compound & space group & case & method & remark & isotropic ²⁹Si hyperfine coupling a [MHz] & axial ²⁹Si hyperfine coupling b (A∥ = a + 2b) [MHz] \\
\hline
diamond cubic Si & Fd-3m & interstitial Nb, charge +1, spin 1, about C3v symmetry, nucleus: Si with 4 Si at 2.33 to 2.36 Å, 4.82 Å from the atom with the most spin, mean of 3 alike & DD-PBE0 on HSE06 geometries & sensitive to the k-mesh; the isotropic part lacks core polarization & -13.7 & -1.89 \\
alpha-quartz SiO2 & P3221 & Ga on Si's site next to N on O's site, charge 0, spin 1, about C1 symmetry, nucleus: Si with 3 O at 1.59 Å and 1 N at 1.77 Å, 1.77 Å from the atom with the most spin & r²SCAN on HSE06 geometries & the isotropic part lacks core polarization & 29.9 & -0.67 \\
4H-carborundum & - & substitutional O on the C site complexed with a missing Si atom, 4H polytype, charge -1, spin 1/2, on the hexagonal site of C and the quasi-cubic site of Si, about C1 symmetry, nucleus: Si with 4 C at 1.84 to 1.90 Å, 1.84 Å from the atom with the most spin & DD-PBE0 on HSE06 geometries & the isotropic part lacks core polarization & 26.9 & -1.25 \\